First-principles data

We ran AM05 on Fe4CoPt3 (space group #123) and found that its density of states within about 0.2 eV of the Fermi level is 0.814 states/eV per atom, its spin polarisation near the Fermi level is -53.37 % and its largest spin moment on one atom is 2.876 μB.

When a sheet of MgC12 is calculated with r²SCAN, the lattice constant a is 4.312 Å, the mean distance to the nearest neighbour is 1.504 Å and the height between the outermost atoms is 3.724 Å.

We ran HSE on ZnY2Pd3 (space group #123) and found that its lowest optical phonon at the zone centre (negative if imaginary) is 59.40 cm⁻¹.

We ran r²SCAN on Zr6NiGa2 (space group #189) and found that its density of states within about 0.2 eV of the Fermi level is 1.098 states/eV per atom.

We ran mTASK on CaIn2Se4 (space group P-42m) (remark: doubtful) and found that its hole mass (harmonic mean over directions) is 1.772 m_e.

When Hf2ZrCo9 (space group #166) is calculated with rMS-RPBEl, the density of states within about 0.4 eV of the Fermi level is 1.424 states/eV per atom.

We ran AK13 on chalcopyrite MgGeAs2 and found that its electron effective mass is 0.22 m_e.

When MgTe (space group #136) (under uniaxial strain of +1% in the [100] direction, other dimensions fixed) is calculated with HSE06+BSE, the median energy of the optical transitions is 4.357 eV.

When MgCd5Se3Te3 (space group Pm) is calculated with r²SCAN, the hole mass (harmonic mean over directions) is 0.270 m_e.

We ran LDA on CoMn2TiO6 (space group #146) and found that its largest spin moment on one atom is 3.364 μB.

When LuAgSi (space group P-62m) is calculated with GGA-PBEsol, the density of states within about 0.2 eV of the Fermi level is 0.154 states/eV per atom.

We ran PET-OMAD-S (machine-learned potential) on Mo2ZnC (space group #160) and found that its shear modulus (Hill average) is 91.87 GPa, its Young's modulus (Hill average) is 233.9 GPa, its elastic constant C11 is 286.6 GPa, its elastic constant C12 is 89.71 GPa, its elastic constant C13 is 130.8 GPa and its elastic constant C33 is 269.0 GPa.

When HoSI (space group #59) is calculated with rev-vdW-DF2, the volume is 33.2 Å³/atom.

When Sn3Pb3S2Te4 (space group #6) (-1% strain applied along the [100] axis) is calculated with PET-OMat-S (machine-learned potential), the energy relative to the unstrained cell is 0.288 meV/atom and the uniaxial stress, positive in tension is -0.292 GPa.

When Zn3InAlS6 (space group #146) (lattice parameters set to Zn3InAlSe6 values) is calculated with HSE, the electron effective mass is 0.23 m_e.

When IrPdNi4Ge4Si2 (space group I4mm) (+2.4% biaxial strain in the (100) plane, other dimensions held) is calculated with r²SCAN, the mean distance to the nearest neighbour is 2.400 Å, the shortest distance from Si to its first shell of neighbours is 2.322 Å and the longest distance from Si to its first shell of neighbours is 2.763 Å.